We ran r²SCAN+rVV10 on CsGa3Te8Cl12 (Pm, No. 6) and found that its formation energy is -0.99 eV atom⁻¹.
We ran PBEsol on YMgCo2 (Pmma) (remark: the magnetic order is undecided) and found that its largest site-resolved magnetic moment is 1.37 μB, its magnetisation μ0M is 0.37 T, its spin polarization ratio at the Fermi energy (absolute value) is 38 % and its energy of the lowest non-ferromagnetic order relative to the ferromagnetic state is 2 meV per magnetic atom.